Calculated properties

* Al2SbAs (P-4m2), I on As's site, an ordered alloy, with the pure elements as reservoirs: rev-vdW-DF2 with HSE06 band edges (remark: not converged with the cell's size; not checked against measurements) midgap formation energy 1.59 eV, favoured charge state with the Fermi energy at the middle of the band gap 2 e
* gaseous Ge(OH), name: hydroxogermanium: binary-encounter-Bethe (BEB) theory on Hartree-Fock orbitals with an ωB97M-V threshold (remark: this method missed its lab check) maximum total ionisation cross section by electron impact 5.60 Å²
* divanadium nitride (P-31m), Zr diffusing by the vacancy mechanism, replacing vanadium, with a vanadium-site vacancy as its partner: RPBE on r2SCAN geometries (remark: not checked against measurements; activation energies built on it missed their lab check) migration energy along [001] 2.53 eV, upper bound on the migration barrier for three-dimensional diffusion 2.55 eV, energy of the highest solute–vacancy exchange transition state above the lowest-energy solute–vacancy pair 1.80 eV
* TaCl5 on Si-terminated TaSi2(10-12) with 11.8 preadsorbed Si atoms per nm², 1.53 nm² of surface per periodic cell: rev-vdW-DF2 (remark: this method missed its lab check on clean surfaces; a ligand has nearly left the adsorbed molecule; the clean surface was searched harder than the layer) shift in adsorption energy vs. the clean surface (positive if weaker) 0.56 eV
* an adlayer of CH3C on Al/Cu-terminated η2-CuAl(001) (axes b < c < a), 1.23 nm² cell: rev-vdW-DF2 (remark: the surface itself rearranges; at best metastable in rev-vdW-DF2) work function of the adsorbate-covered surface at 9.7 per nm² 3.90 eV, average net Bader charge on each adsorbate at 9.7 nm^-2 -1.59 e
* niobium disilicide (P6222), freestanding 1.62-nm-thick (10-10)-oriented thin film, 23 atomic planes, both surfaces truncated at the Si plane 0.66 Å above the next Si plane, current in the [1-210] direction at 300 K: RPBE on rescaled r2SCAN geometries (remark: not checked against measurements) ballistic conductance per unit width for a Fermi level shift of -0.2 eV 5.43 G₀/nm, ballistic conductance per unit width for a Fermi level shift of -0.1 eV 4.75 G₀/nm, ballistic conductance per unit width for a Fermi level shift of +0.1 eV 4.00 G₀/nm, ballistic conductance per unit width for a Fermi level shift of +0.2 eV 4.53 G₀/nm
* hydroxylated monoclinic HfO2(-111) surface (2.3 terminal OH/nm², 2.3 bridging OH/nm²), N atom (in C4H12N2Zr; bonded to 2 C and Zr) of the adsorbed product of the step O-H* + O-Zr(NMe2)3* → (O)2Zr(NMe2)2* + HNMe2 (earlier: Zr(NMe2)4 binds at O-H and loses NMe2 as HNMe2), adsorbed at a surface density of 0.76 × 10¹⁴ per cm²: HSE06 ΔSCF on r2SCAN+rVV10 geometries (remark: its lab check passed, but had no case like this; the product may have lower forms) N 1s core ionization energy (relative to the vacuum level of the surface with no adsorbate, calibrated using one experimental peak) 402.64 eV
* hexagonal La2O3 (P-3m1), N on O's site, net spin 1 μB at charge +2 and 0 μB at charge +1: HSE (remark: one charge is never the lowest (negative U)) generalized coordinate change ΔQ, charge states +2/+1 3.70 amu^½ Å, maximum atomic displacement between charge states +2 and +1 0.29 Å
* a-In–Ga–Zn–O with cation ratio In:Ga:Zn = 1:2:1, Zn atom (bonded to 4 O at 1.94 to 2.09 Å), pristine, quenched model 5: r²SCAN (remark: such values missed their lab check; a learned potential made the glass) ⁶⁷Zn NMR quadrupolar coupling parameter C_Q -18.4 MHz, ηQ 0.59
* protolytic elimination of CH4 from SiClI(CH3)2 + HI to form SiClI2CH3 in the gas phase: PW6B95-D3(BJ)//ωB97X-D3(BJ) (remark: the same calculation in ωB97M-V missed its lab check on activation energies) activation enthalpy ΔH‡ at 298 K for the singlet pathway from isolated reactants 172.4 kJ mol⁻¹
* gaseous Ru(allyl)I, name: (allyl)iodoruthenium: binary-encounter-Bethe (BEB) theory on G0W0 levels//ωB97X-D3(BJ) (remark: not checked against measurements) total electron-impact ionization cross section at 70 eV 20.2 Å², total electron-impact ionization cross section at 100 eV 19.1 Å², total electron-impact ionization cross section at 200 eV 14.8 Å², total electron-impact ionization cross section at 500 eV 8.52 Å², total electron-impact ionization cross section at 1000 eV 5.13 Å²
* amorphous In-Zn mixed oxide with a molar In-to-Zn ratio of 1:5, In atom (bonded to 6 O at 2.08 to 2.36 Å), pristine, quenched model 5: HSE06 on r2SCAN geometries (remark: such values missed their lab check, which had only other elements; a learned potential made the glass) ¹¹⁵In NMR quadrupolar coupling parameter C_Q 197 MHz
* N2 adsorbed on Si(111), with one CH3 on each top Si atom, coverage 0.87 per nm², intact: r2SCAN+rVV10 (remark: not checked against measurements) adsorption energy, negative when adsorption is favourable -0.08 eV
* hydroxylated alpha-Al2O3 (0001) carrying 15.3 × 10¹⁴ bridging OH/cm², band of the O-H stretch of hydrogen-bonded OH bonded to two Al (the lower in wavenumber of 2 such; one mode per cell) at the reacting site before the step O-H* + O-HfCl3* → (O)2HfCl2* + HCl (earlier: HfCl4 binds at O-H and loses Cl as HCl), cell covering 1.4 square nanometres: GGA-PBEsol avg. bond length (stretching bonds) 0.988 Å
* diffusion of H in bulk bcc W: GGA-PBEsol (remark: the same calculation in r2SCAN missed its lab check) migration barrier of interstitial H 0.21 eV
* Ti2AlC (P63/mmc), Hf_Al center: PBEsol on r2SCAN geometries (remark: not checked against measurements) defect formation energy of dissolved Hf, chemical potentials fixed by bulk Hf and bulk Al 1.29 eV